First-principles data

crystal  symmetry  system  theory  result
YBi2SbTe6  C2/m  -  r2SCAN+rVV10  heat of formation -0.55 eV per atom
BaFe2Al9  P6/mmm  double counting: fixed, bands: r2scan, kelvin: 600  r2SCAN+DMFT at 600 K with a fixed double counting  DMFT magnetic-ion character of the band-edge states (lesser of the two edge values, 0 if there is no gap or a broad band defines it) 0.00 %